First-principles data

| Compound | Space group | Functional | Result |
|---|---|---|---|
| C4H8AgFN8 | P-1, no. 2 | r²SCAN with spin–orbit coupling | spin splitting of the valence band 0.00 meV; valence-band linear Rashba/Dresselhaus spin-splitting coefficient 0.00 eV Å; SOC-induced conduction-band spin splitting 0.00 meV; spin-splitting parameter α of the conduction band 0.00 eV Å |
| C15H12O2S | P-1, no. 2 | HSE06 | theoretical band gap 3.7 eV |
| KSrInAs2 | C2/m, no. 12 | r²SCAN+rVV10 | size of the Sr NMR quadrupolar coupling C_Q 50.5 MHz; highest nuclear quadrupole resonance frequency of strontium 8.41 MHz; EFG tensor eigenvalue V_zz for In -6.15 ×10²¹ V/m²; η_Q(In) 0.03; size of the In NMR quadrupolar coupling C_Q 115 MHz; highest nuclear quadrupole resonance frequency of indium 19.1 MHz |
| Ta6PtSb | Pm-3, no. 200 | r2SCAN | magnetization M 0.1 Bohr magnetons per atom |